Relaxed structures from a DFT study of atomic H adsorbed on Si-terminated PtSi(011) (axes b < a < c) precovered with 7.6 F per nm²

They can include metastable forms and reference structures, such as a clean host or a free molecule. Learned potentials proposed many of the starting structures, and made any amorphous part.

A slab (F12HPt48Si48), relaxed in rev-vdW-DF2 with the first 48 atoms held:
109
Lattice="13.2958 0 0 -5.9615 11.8844 0 0 0 22.5" pbc="T T F"
Si 6.135 1.099 6
Si 12.101 1.52 6
Si 1.321 4.07 6
Si 7.286 4.491 6
Si -3.494 7.041 6
Si 2.472 7.462 6
Si 4.988 10.012 6
Si -2.342 10.433 6
Pt 3.877 0.831 6.859
Pt 8.06 2.352 6.859
Pt -0.938 3.802 6.859
Pt 3.245 5.323 6.859
Pt 7.544 6.773 6.859
Pt -1.569 8.294 6.859
Pt 2.729 9.744 6.859
Pt 6.912 11.265 6.859
Pt 10.164 0.376 7.21
Pt 1.167 1.826 7.21
Pt 5.35 3.347 7.21
Pt 9.648 4.797 7.21
Pt 0.535 6.318 7.21
Pt 4.834 7.768 7.21
Pt -4.279 9.289 7.21
Pt 0.019 10.739 7.21
Si 7.906 0.108 8.069
Si 10.422 2.658 8.069
Si 3.091 3.079 8.069
Si 5.607 5.629 8.069
Si -1.723 6.051 8.069
Si 0.793 8.601 8.069
Si 6.758 9.022 8.069
Si -4.021 11.572 8.069
Si 4.608 0.151 9.099
Si 7.124 2.701 9.099
Si -0.206 3.122 9.099
Si 2.31 5.672 9.099
Si 8.275 6.093 9.099
Si -2.505 8.643 9.099
Si 3.461 9.065 9.099
Si 5.977 11.615 9.099
Pt 0.567 0.984 9.958
Pt 4.866 2.433 9.958
Pt 9.049 3.955 9.958
Pt 0.051 5.405 9.958
Pt 4.234 6.926 9.958
Pt 8.533 8.376 9.958
Pt -0.58 9.897 9.958
Pt 3.719 11.347 9.958
Pt 6.37 4.907 10.204
Pt -2.694 6.385 10.204
Pt 5.791 9.354 10.227
Pt 6.946 0.479 10.277
Pt 11.162 1.969 10.305
Pt 2.121 3.425 10.307
Pt 1.542 7.902 10.261
Pt -3.253 10.878 10.313
Si 2.856 1.289 11.124
Si 8.866 1.824 11.148
Si -2.062 4.256 11.133
Si 4.151 4.592 11.062
Si 6.524 7.186 11.052
Si -0.7 7.58 11.078
Si 1.671 10.219 11.075
Si 7.766 10.602 11.069
Si 4.379 10.478 12.239
Si -0.396 1.131 12.289
Si 5.478 1.527 12.311
Si 0.65 4.608 12.279
Si 3.148 7.096 12.253
Si 9.115 7.464 12.254
Si -1.579 10.039 12.282
Pt 10.446 0.913 12.951
Pt 1.488 2.448 13.03
Pt 9.888 5.291 12.956
Pt -1.942 7.769 13.024
Pt 5.194 8.232 12.968
Pt -4.007 9.795 12.977
Pt 5.656 3.826 13.132
Pt 3.01 4.841 13.109
Pt 0.774 6.922 13.072
Pt 2.475 9.29 13.071
Pt 6.587 10.762 13.069
Pt 0.384 11.142 13.127
Pt 3.552 0.357 13.204
Pt 7.688 1.84 13.169
Pt -1.278 3.38 13.195
Pt 7.21 6.26 13.156
Si 8.066 4.061 13.89
Si -1.211 5.665 14.039
Si 4.923 6.04 14.04
Si 7.396 8.644 14.005
Si 2.627 11.641 14.036
Si 3.706 2.63 14.102
H 1.047 2.078 14.511
Si 0.459 8.959 14.521
Si -3.593 11.11 14.947
Si 11.139 2.022 14.966
F -0.94 8.914 15.333
F 8.003 4.109 15.5
F -1.092 5.67 15.64
F 4.694 6.177 15.617
F 7.57 8.478 15.592
F 2.925 11.48 15.603
F -4.867 11.777 15.637
F 3.843 2.613 15.701
F 1.435 9.012 15.808
F 12.122 1.188 15.899
F 10.014 2.514 15.974
F -2.878 10.404 16.176

A slab (F12HPt48Si48), relaxed in rev-vdW-DF2 with the first 48 atoms held:
109
Lattice="13.2958 0 0 -5.9615 11.8844 0 0 0 22.5" pbc="T T F"
Si 6.135 1.099 6
Si 12.101 1.52 6
Si 1.321 4.07 6
Si 7.286 4.491 6
Si -3.494 7.041 6
Si 2.472 7.462 6
Si 4.988 10.012 6
Si -2.342 10.433 6
Pt 3.877 0.831 6.859
Pt 8.06 2.352 6.859
Pt -0.938 3.802 6.859
Pt 3.245 5.323 6.859
Pt 7.544 6.773 6.859
Pt -1.569 8.294 6.859
Pt 2.729 9.744 6.859
Pt 6.912 11.265 6.859
Pt 10.164 0.376 7.21
Pt 1.167 1.826 7.21
Pt 5.35 3.347 7.21
Pt 9.648 4.797 7.21
Pt 0.535 6.318 7.21
Pt 4.834 7.768 7.21
Pt -4.279 9.289 7.21
Pt 0.019 10.739 7.21
Si 7.906 0.108 8.069
Si 10.422 2.658 8.069
Si 3.091 3.079 8.069
Si 5.607 5.629 8.069
Si -1.723 6.051 8.069
Si 0.793 8.601 8.069
Si 6.758 9.022 8.069
Si -4.021 11.572 8.069
Si 4.608 0.151 9.099
Si 7.124 2.701 9.099
Si -0.206 3.122 9.099
Si 2.31 5.672 9.099
Si 8.275 6.093 9.099
Si -2.505 8.643 9.099
Si 3.461 9.065 9.099
Si 5.977 11.615 9.099
Pt 0.567 0.984 9.958
Pt 4.866 2.433 9.958
Pt 9.049 3.955 9.958
Pt 0.051 5.405 9.958
Pt 4.234 6.926 9.958
Pt 8.533 8.376 9.958
Pt -0.58 9.897 9.958
Pt 3.719 11.347 9.958
Pt 6.94 0.448 10.237
Pt 1.551 7.882 10.213
Pt 5.781 9.38 10.236
Pt 11.173 1.955 10.258
Pt 2.168 3.442 10.253
Pt 6.33 4.93 10.345
Pt -2.705 6.414 10.265
Pt -3.266 10.882 10.265
Si 8.918 1.656 11.041
Si 2.918 1.296 11.147
Si -1.962 4.273 11.062
Si 6.38 7.242 11.133
Si -0.676 7.577 11.059
Si 1.721 10.164 11.061
Si 7.768 10.562 11.053
Si 4.075 4.733 11.169
Si -0.522 1.204 12.238
Si 5.468 1.653 12.251
Si 7.969 4.167 12.281
Si 0.72 4.601 12.259
Si 9.145 7.522 12.293
Si -1.662 10.109 12.264
Si 4.329 10.505 12.274
Pt 1.46 2.309 12.849
Pt 0.37 11.278 12.939
Pt 10.459 0.937 13.016
Pt 10 5.313 13.042
Pt 5.109 8.354 12.987
Pt -4.005 9.858 12.974
Pt 7.806 1.879 13.114
Pt -1.254 3.382 13.138
Pt 2.944 4.894 13.148
Pt 7.207 6.363 13.115
Pt -1.828 7.798 13.11
Pt 6.655 10.838 13.127
Pt 0.874 6.87 13.157
Pt 2.403 9.289 13.187
Pt 5.62 3.902 13.268
Pt 3.603 0.421 13.409
Si 3.304 7.087 13.925
Si 7.305 8.632 14.035
Si 0.095 9.063 14.025
Si 1.286 0.2 14.056
Si 9.782 3.078 14.072
Si -1.049 5.67 14.089
Si 2.596 11.602 14.051
Si 4.384 2.348 14.647
H -2.169 11.681 14.89
Si 6.144 5.018 15.4
F 3.15 2.933 15.493
F 3.224 7.048 15.534
F 0.961 0.29 15.62
F 7.638 8.611 15.599
F -0.166 9.249 15.593
F 2.773 11.465 15.634
F 5.417 1.737 15.711
F 9.68 3.06 15.664
F -0.864 5.498 15.669
F 5.831 6.541 15.798
F 7.658 4.764 15.859
F 5.257 4.254 16.491

A slab (F12HPt48Si48), relaxed in rev-vdW-DF2 with the first 48 atoms held:
109
Lattice="13.2958 0 0 -5.9615 11.8844 0 0 0 22.5" pbc="T T F"
Si 6.135 1.099 6
Si 12.101 1.52 6
Si 1.321 4.07 6
Si 7.286 4.491 6
Si -3.494 7.041 6
Si 2.472 7.462 6
Si 4.988 10.012 6
Si -2.342 10.433 6
Pt 3.877 0.831 6.859
Pt 8.06 2.352 6.859
Pt -0.938 3.802 6.859
Pt 3.245 5.323 6.859
Pt 7.544 6.773 6.859
Pt -1.569 8.294 6.859
Pt 2.729 9.744 6.859
Pt 6.912 11.265 6.859
Pt 10.164 0.376 7.21
Pt 1.167 1.826 7.21
Pt 5.35 3.347 7.21
Pt 9.648 4.797 7.21
Pt 0.535 6.318 7.21
Pt 4.834 7.768 7.21
Pt -4.279 9.289 7.21
Pt 0.019 10.739 7.21
Si 7.906 0.108 8.069
Si 10.422 2.658 8.069
Si 3.091 3.079 8.069
Si 5.607 5.629 8.069
Si -1.723 6.051 8.069
Si 0.793 8.601 8.069
Si 6.758 9.022 8.069
Si -4.021 11.572 8.069
Si 4.608 0.151 9.099
Si 7.124 2.701 9.099
Si -0.206 3.122 9.099
Si 2.31 5.672 9.099
Si 8.275 6.093 9.099
Si -2.505 8.643 9.099
Si 3.461 9.065 9.099
Si 5.977 11.615 9.099
Pt 0.567 0.984 9.958
Pt 4.866 2.433 9.958
Pt 9.049 3.955 9.958
Pt 0.051 5.405 9.958
Pt 4.234 6.926 9.958
Pt 8.533 8.376 9.958
Pt -0.58 9.897 9.958
Pt 3.719 11.347 9.958
Pt 6.944 0.445 10.247
Pt 11.192 1.933 10.212
Pt 1.557 7.877 10.215
Pt 5.799 9.382 10.234
Pt 2.134 3.418 10.305
Pt 6.314 4.939 10.349
Pt -2.703 6.4 10.26
Pt -3.293 10.883 10.256
Si 8.952 1.651 11.018
Si -1.954 4.236 11.015
Si -0.677 7.574 11.045
Si 1.728 10.157 11.042
Si 4.025 4.763 11.139
Si 6.452 7.245 11.111
Si 7.702 10.691 11.107
Si 2.836 1.281 11.186
Si 5.482 1.558 12.185
Si 7.953 4.144 12.211
Si 0.712 4.535 12.249
Si -1.688 10.076 12.248
Si 9.115 7.492 12.264
Si 4.337 10.508 12.26
Pt 1.266 2.191 12.894
Pt 5.075 8.315 12.916
Pt -4.055 9.832 12.915
Pt 0.366 11.231 12.922
Pt 9.969 5.294 12.988
Pt 10.475 0.9 13.083
Pt 7.806 1.846 13.074
Pt -1.265 3.389 13.134
Pt 5.561 3.824 13.063
Pt 2.929 4.885 13.146
Pt 0.863 6.834 13.124
Pt -1.847 7.764 13.086
Pt 7.184 6.341 13.208
Pt 2.405 9.275 13.163
Pt 6.61 10.89 13.256
Pt 3.625 0.441 13.413
Si 3.256 7.086 13.92
Si 9.727 3.095 14.022
Si 7.232 8.624 14.027
Si 0.083 9.021 14.002
Si 12.618 1.31 14.136
Si -1.069 5.649 14.073
Si 2.572 11.582 14.054
Si -4.5 11.853 14.216
Si 4.32 2.421 14.581
H -1.971 11.729 14.873
Si 6.346 5.043 15.011
F 3.131 3.092 15.441
F 3.226 7.122 15.528
F 9.708 3.094 15.617
F 7.402 8.668 15.62
F -0.167 9.197 15.575
F 2.741 11.443 15.638
F 12.511 1.374 15.738
F 5.368 2.007 15.728
F -0.927 5.508 15.661
F -4.545 11.697 15.81
F 7.369 4.233 15.924
F 5.236 5.519 16.045

A slab (F12HPt48Si48), relaxed in rev-vdW-DF2 with the first 48 atoms held:
109
Lattice="13.2958 0 0 -5.9615 11.8844 0 0 0 22.5" pbc="T T F"
Si 6.135 1.099 6
Si 12.101 1.52 6
Si 1.321 4.07 6
Si 7.286 4.491 6
Si -3.494 7.041 6
Si 2.472 7.462 6
Si 4.988 10.012 6
Si -2.342 10.433 6
Pt 3.877 0.831 6.859
Pt 8.06 2.352 6.859
Pt -0.938 3.802 6.859
Pt 3.245 5.323 6.859
Pt 7.544 6.773 6.859
Pt -1.569 8.294 6.859
Pt 2.729 9.744 6.859
Pt 6.912 11.265 6.859
Pt 10.164 0.376 7.21
Pt 1.167 1.826 7.21
Pt 5.35 3.347 7.21
Pt 9.648 4.797 7.21
Pt 0.535 6.318 7.21
Pt 4.834 7.768 7.21
Pt -4.279 9.289 7.21
Pt 0.019 10.739 7.21
Si 7.906 0.108 8.069
Si 10.422 2.658 8.069
Si 3.091 3.079 8.069
Si 5.607 5.629 8.069
Si -1.723 6.051 8.069
Si 0.793 8.601 8.069
Si 6.758 9.022 8.069
Si -4.021 11.572 8.069
Si 4.608 0.151 9.099
Si 7.124 2.701 9.099
Si -0.206 3.122 9.099
Si 2.31 5.672 9.099
Si 8.275 6.093 9.099
Si -2.505 8.643 9.099
Si 3.461 9.065 9.099
Si 5.977 11.615 9.099
Pt 0.567 0.984 9.958
Pt 4.866 2.433 9.958
Pt 9.049 3.955 9.958
Pt 0.051 5.405 9.958
Pt 4.234 6.926 9.958
Pt 8.533 8.376 9.958
Pt -0.58 9.897 9.958
Pt 3.719 11.347 9.958
Pt 6.96 0.446 10.239
Pt 2.12 3.453 10.217
Pt 1.548 7.89 10.235
Pt 5.785 9.368 10.238
Pt 11.189 1.96 10.299
Pt 6.303 4.944 10.313
Pt -2.663 6.39 10.268
Pt -3.284 10.864 10.322
Si 2.833 1.324 11.049
Si 8.938 1.627 11.038
Si 7.763 10.552 11.045
Si -1.798 4.268 11.147
Si 1.727 10.156 11.109
Si 3.966 4.804 11.151
Si 6.409 7.23 11.154
Si -0.581 7.446 11.2
Si 5.477 1.529 12.23
Si 7.957 4.14 12.2
Si 9.063 7.476 12.227
Si -1.679 10.082 12.191
Si 4.315 10.44 12.183
Si -0.49 1.178 12.27
Pt 0.308 11.193 12.847
Pt 5.547 3.846 12.932
Pt 9.978 5.274 12.934
Pt 7.806 1.894 13.042
Pt 5.095 8.305 12.959
Pt 3.485 0.361 13.104
Pt 10.459 0.81 13.063
Pt 1.447 2.343 13.122
Pt -1.9 7.86 13.139
Pt 6.686 10.774 13.117
Pt 2.851 4.878 13.242
Pt 7.164 6.289 13.228
Pt -4.029 9.729 13.212
Pt -1.243 3.298 13.271
Pt 2.421 9.308 13.274
Pt 0.784 6.874 13.49
Si 3.722 2.705 14.01
Si 9.768 2.978 14.024
Si 3.275 7.11 13.978
Si 1.259 0.078 14.103
Si 7.204 8.542 14.146
Si 0.134 9.135 14.121
Si 0.73 4.422 14.166
Si -1.366 5.794 14.26
H -3.022 8.833 14.345
Si 3.244 11.233 14.533
Si 6.304 4.908 14.969
F 8.083 0.073 15.436
F 3.929 2.528 15.59
F 9.673 3.093 15.614
F 3.348 7.114 15.586
F 4.263 10.661 15.633
F 0.992 0.251 15.671
F 7.324 8.546 15.743
F -0.251 9.386 15.655
F 7.22 3.924 15.826
F 0.805 4.266 15.769
F -1.588 5.727 15.844
F 5.226 5.396 16.025

A slab (F12HPt48Si48), relaxed in rev-vdW-DF2 with the first 48 atoms held:
109
Lattice="13.2958 0 0 -5.9615 11.8844 0 0 0 22.5" pbc="T T F"
Si 6.135 1.099 6
Si 12.101 1.52 6
Si 1.321 4.07 6
Si 7.286 4.491 6
Si -3.494 7.041 6
Si 2.472 7.462 6
Si 4.988 10.012 6
Si -2.342 10.433 6
Pt 3.877 0.831 6.859
Pt 8.06 2.352 6.859
Pt -0.938 3.802 6.859
Pt 3.245 5.323 6.859
Pt 7.544 6.773 6.859
Pt -1.569 8.294 6.859
Pt 2.729 9.744 6.859
Pt 6.912 11.265 6.859
Pt 10.164 0.376 7.21
Pt 1.167 1.826 7.21
Pt 5.35 3.347 7.21
Pt 9.648 4.797 7.21
Pt 0.535 6.318 7.21
Pt 4.834 7.768 7.21
Pt -4.279 9.289 7.21
Pt 0.019 10.739 7.21
Si 7.906 0.108 8.069
Si 10.422 2.658 8.069
Si 3.091 3.079 8.069
Si 5.607 5.629 8.069
Si -1.723 6.051 8.069
Si 0.793 8.601 8.069
Si 6.758 9.022 8.069
Si -4.021 11.572 8.069
Si 4.608 0.151 9.099
Si 7.124 2.701 9.099
Si -0.206 3.122 9.099
Si 2.31 5.672 9.099
Si 8.275 6.093 9.099
Si -2.505 8.643 9.099
Si 3.461 9.065 9.099
Si 5.977 11.615 9.099
Pt 0.567 0.984 9.958
Pt 4.866 2.433 9.958
Pt 9.049 3.955 9.958
Pt 0.051 5.405 9.958
Pt 4.234 6.926 9.958
Pt 8.533 8.376 9.958
Pt -0.58 9.897 9.958
Pt 3.719 11.347 9.958
Pt 6.959 0.46 10.243
Pt 11.194 1.941 10.238
Pt 1.562 7.901 10.233
Pt 5.794 9.37 10.226
Pt 2.127 3.424 10.272
Pt 6.327 4.941 10.313
Pt -2.688 6.394 10.263
Pt -3.304 10.866 10.254
Si 8.967 1.622 11.04
Si -1.953 4.231 11.046
Si 2.789 1.283 11.142
Si 4.026 4.772 11.12
Si 6.463 7.237 11.113
Si -0.671 7.58 11.057
Si 1.741 10.174 11.102
Si 7.694 10.685 11.098
Si 5.483 1.566 12.219
Si 7.968 4.161 12.215
Si -1.714 10.059 12.234
Si 4.342 10.503 12.203
Si 0.669 4.568 12.271
Si 9.119 7.463 12.267
Pt 0.304 11.197 12.807
Pt 5.091 8.316 12.9
Pt -4.072 9.796 12.908
Pt 7.815 1.896 13.029
Pt 5.551 3.863 12.979
Pt 9.995 5.287 12.995
Pt 1.419 2.321 13.128
Pt 0.865 6.874 13.14
Pt -1.846 7.768 13.095
Pt 10.474 0.846 13.159
Pt -1.239 3.352 13.157
Pt 2.871 4.915 13.158
Pt 7.178 6.317 13.216
Pt 3.587 0.413 13.313
Pt 2.441 9.34 13.259
Pt 6.637 10.884 13.25
Si 3.262 7.135 13.947
Si 9.738 3.059 14.016
Si 7.235 8.597 14.032
Si 0.115 9.076 14.011
Si 3.66 2.768 14.062
Si -1.07 5.657 14.084
Si 12.647 1.29 14.171
Si -4.496 11.797 14.238
Si 3.188 11.258 14.565
H -1.903 11.844 14.805
Si 6.32 4.964 14.988
F 8.019 0.101 15.455
F 9.681 3.108 15.611
F 3.262 7.108 15.554
F 7.381 8.672 15.625
F -0.218 9.261 15.568
F 3.751 2.804 15.663
F -0.89 5.493 15.665
F 4.186 10.672 15.679
F 12.533 1.333 15.774
F -4.494 11.638 15.83
F 7.244 4.015 15.876
F 5.252 5.502 16.031

A slab (F12Pt48Si48), relaxed in rev-vdW-DF2 with the first 48 atoms held:
108
Lattice="13.2958 0 0 -5.9615 11.8844 0 0 0 22.5" pbc="T T F"
Si 6.135 1.099 6
Si 12.101 1.52 6
Si 1.321 4.07 6
Si 7.286 4.491 6
Si -3.494 7.041 6
Si 2.472 7.462 6
Si 4.988 10.012 6
Si -2.342 10.433 6
Pt 3.877 0.831 6.859
Pt 8.06 2.352 6.859
Pt -0.938 3.802 6.859
Pt 3.245 5.323 6.859
Pt 7.544 6.773 6.859
Pt -1.569 8.294 6.859
Pt 2.729 9.744 6.859
Pt 6.912 11.265 6.859
Pt 10.164 0.376 7.21
Pt 1.167 1.826 7.21
Pt 5.35 3.347 7.21
Pt 9.648 4.797 7.21
Pt 0.535 6.318 7.21
Pt 4.834 7.768 7.21
Pt -4.279 9.289 7.21
Pt 0.019 10.739 7.21
Si 7.906 0.108 8.069
Si 10.422 2.658 8.069
Si 3.091 3.079 8.069
Si 5.607 5.629 8.069
Si -1.723 6.051 8.069
Si 0.793 8.601 8.069
Si 6.758 9.022 8.069
Si -4.021 11.572 8.069
Si 4.608 0.151 9.099
Si 7.124 2.701 9.099
Si -0.206 3.122 9.099
Si 2.31 5.672 9.099
Si 8.275 6.093 9.099
Si -2.505 8.643 9.099
Si 3.461 9.065 9.099
Si 5.977 11.615 9.099
Pt 0.567 0.984 9.958
Pt 4.866 2.433 9.958
Pt 9.049 3.955 9.958
Pt 0.051 5.405 9.958
Pt 4.234 6.926 9.958
Pt 8.533 8.376 9.958
Pt -0.58 9.897 9.958
Pt 3.719 11.347 9.958
Pt 2.129 3.433 10.21
Pt 6.366 4.906 10.204
Pt -2.696 6.383 10.204
Pt 5.788 9.35 10.225
Pt 6.945 0.477 10.273
Pt 11.168 1.97 10.307
Pt 1.541 7.898 10.258
Pt -3.253 10.883 10.319
Si 2.814 1.3 11.142
Si 8.866 1.824 11.145
Si -2.055 4.253 11.132
Si 4.138 4.59 11.054
Si 6.523 7.184 11.051
Si -0.702 7.577 11.081
Si 1.672 10.217 11.072
Si 7.76 10.607 11.064
Si 9.108 7.454 12.245
Si 4.374 10.468 12.236
Si -0.374 1.132 12.337
Si 5.471 1.524 12.312
Si 0.639 4.593 12.325
Si 3.138 7.085 12.258
Si -1.589 10.027 12.283
Pt 10.433 0.898 12.941
Pt 1.536 2.439 12.935
Pt 9.876 5.272 12.939
Pt -1.954 7.759 13.023
Pt 5.19 8.225 12.96
Pt -4.021 9.785 12.973
Pt 5.648 3.817 13.146
Pt 3.001 4.833 13.103
Pt 0.758 6.92 13.078
Pt 2.468 9.282 13.068
Pt 6.584 10.755 13.067
Pt 0.379 11.136 13.118
Pt 3.553 0.338 13.203
Pt 7.684 1.837 13.166
Pt -1.286 3.339 13.194
Pt 7.205 6.252 13.155
Si 8.062 4.055 13.902
Si -1.23 5.631 14.036
Si 4.918 6.035 14.038
Si 7.387 8.633 14.004
Si 2.621 11.632 14.028
Si 3.674 2.618 14.095
Si 0.435 8.962 14.513
Si -3.639 11.144 14.927
Si 11.15 2.001 14.969
F -0.964 8.936 15.326
F 7.989 4.104 15.51
F 1.079 0 15.588
F -1.119 5.656 15.636
F 4.679 6.181 15.613
F 7.552 8.474 15.591
F 2.905 11.479 15.598
F 3.8 2.614 15.695
F 1.414 9.007 15.798
F 12.05 1.087 15.907
F 10.038 2.55 15.961
F -2.965 10.412 16.164
